DFT results

AlB2P3 (11-20) in P3m1, 6.8 Å film by DFT-PBEsol => CBM depth below vacuum 4.76 eV
Bi4Te5S, 2D form by PBE+rVV10L (remark: doubtful) => CBM depth below vacuum 4.48 eV
polar orthorhombic HfO2 (100) in Pca21, 5.2 Å film by DFT-PBEsol => CBM depth below vacuum 3.28 eV [lab value: HfO2 (phase not stated): electron affinity 2.5 eV]
Ga6Te2Se3S, sheet by DFT-HSE06 (remark: doubtful: the run may have ended in a false, metastable or unconverged electronic or spin state) => CBM depth below vacuum 3.68 eV
Al2PAs (11-20) in R3m, 3.9 Å film by DFT-r2SCAN => CBM depth below vacuum 3.68 eV
SnSSe in C2/m, sheet, 1 layer by PBEsol+D3(BJ) => CBM depth below vacuum 5.24 eV
GaAlP2 in P3m1, (11-20) surface, 7.8 Å film by LAK => CBM depth below vacuum 3.61 eV
Mg3P2 (11-20) in P-3m1, 8.3 Å film by HSE06@PBE => CBM depth below vacuum 3.13 eV
Cd2Zn2SeTe3 (11-20) in R3m, 6.7 Å film by DFT-PBE => CBM depth below vacuum 3.84 eV
InAl2BSb4 (11-20) in R3m, 10.5 Å film by DFT-r2SCAN => CBM depth below vacuum 4.19 eV
BiSbSe2Te in R3m, 2D form, 1 layer by optB88-vdW => CBM depth below vacuum 4.81 eV
ScInN2, (11-20)-oriented film, about 7 Å thick, with Ga for the outermost Sc by DFT-PBEsol => CBM depth below vacuum 4.38 eV
Sc3BiS2Se2Te2, 2D form by DFT-HSE06 (remark: doubtful) => CBM depth below vacuum 4.88 eV
HfSn2Se6 in C2/m, 2D form, 1 layer by PBE+D3(BJ) => CBM depth below vacuum 5.51 eV
hexagonal diamond Sn in P63/mmc, (10-10) surface, 4.0 Å film, hydrogen-capped by DFT-PBEsol => CBM depth below vacuum 3.64 eV
orthorhombic Cu2GeSe3 (100), 4.0 Å film by DFT-PBEsol => CBM depth below vacuum 4.23 eV